Calculations on BaSnHf2O6 (Fm-3m) with MS1 yield an E_f of -2.99 eV per atom.